Simulation summary

A N vacancy (V<sub>N</sub>) in Zn<sub>2</sub>GeSiN<sub>4</sub> in I-4, tetragonal was studied in HSE06 (remark: further charges may be stable), where its trap level E<sub>t</sub> − E<sub>v</sub> (1+/3+) equals 0.57 eV, its trap depth E<sub>c</sub> − E<sub>t</sub> (1+/3+) equals 3.44 eV, its trap level E<sub>t</sub> − E<sub>v</sub> (0/1+) equals 3.13 eV, its trap depth E<sub>c</sub> − E<sub>t</sub> (0/1+) equals 0.87 eV, its trap level E<sub>t</sub> − E<sub>v</sub> (1-/0) equals 3.53 eV and its trap depth E<sub>c</sub> − E<sub>t</sub> (1-/0) equals 0.48 eV.
A Ni–As defect pair (Ni<sub>i</sub>–As<sub>Si</sub>) in diamond cubic Si in Fd-3m, cubic was studied in HSE06 (remark: As_Si–Ni_i(0) is lower with its parts further apart; shallow levels aren't counted), where its q<sub>min</sub> (most negative stable charge) equals 0 e.
Interstitial H in V2O5 in Pnma was studied in r2SCAN+rVV10 with HSE06 band edges, where its number of singly occupied orbitals in the +1 charge state equals 0.00 and its number of singly occupied orbitals in the 0 charge state equals 1.
Within r2SCAN, the (001) surface of CaLa<sub>3</sub>Au<sub>2</sub> in Pmc2<sub>1</sub>, orthorhombic (Ca termination above La) is found to have a work function φ of 2.69 eV.
Within HSE06, a Si–Cd defect pair (Si<sub>In</sub>–Cd<sub>In</sub>) in zinc-blende InP in F-43m, cubic is found to have a total spin moment for q = 0 of 0 μB.
A random substitutional alloy of Ni<sub>x</sub>Mg<sub>1−x</sub>WO<sub>4</sub> (x = 0.375) in P2/c, monoclinic was studied in HSE06, where its theoretical band gap E<sub>g</sub> equals 4.35 eV.
A substitutional W impurity at the Nb site (W<sub>Nb</sub>) in Cu<sub>6</sub>TaNbSe<sub>8</sub> in F-43m, cubic was studied in HSE06 (remark: further charges may be stable), where its trap level E<sub>t</sub> − E<sub>v</sub> (0/1+) equals 1.39 eV and its trap depth E<sub>c</sub> − E<sub>t</sub> (0/1+) equals 0.91 eV.
The (101) surface of Sr<sub>4</sub>Cu<sub>2</sub>Fe<sub>3</sub>O<sub>8</sub>Se<sub>2</sub> in I4/mmm, tetragonal (Fe<sub>2</sub>O<sub>2</sub> termination above 2 O, Fe<sub>2</sub>O<sub>2</sub> and 2 O and, on the other side, 2 Se termination above 2 Cu) was studied in r2SCAN, where its surface energy averaged over both terminations equals 0.89 J m⁻² and its mean surface stress (f<sub>xx</sub> + f<sub>yy</sub>)/2 (tension positive) equals 1.5 N/m.
Within r2SCAN, a neutral Ba vacancy (V<sub>Ba</sub>) in BaCaGa<sub>4</sub>O<sub>8</sub> in Imm2, orthorhombic (Ba-rich) is found to have a formation energy before relaxation of 11.68 eV and a Δμ<sub>tot</sub> of 2 μB.
Within HSE06, a H–Al defect pair (H<sub>i</sub>–Al<sub>Zn</sub>) in zinc-blende ZnTe is found to have an E<sub>b</sub> (> 0 is attractive) for (Al<sub>Zn</sub>-H<sub>i</sub>)<sup>2+</sup> formed from Al<sub>Zn</sub><sup>1+</sup> + H<sub>i</sub><sup>1+</sup> of -0.42 eV and an E<sub>b</sub> (> 0 is attractive) for (Al<sub>Zn</sub>-H<sub>i</sub>)<sup>0</sup> formed from Al<sub>Zn</sub><sup>1+</sup> + H<sub>i</sub><sup>1-</sup> of 0.99 eV.
Within r2SCAN, B8 BaO is found to have an average volume per atom of 20.5 Å³/atom.
A random alloy of GeSe0.75S1.25 in I-42d was studied in r2SCAN+rVV10, where its average volume per atom equals 24.8 Å³/atom.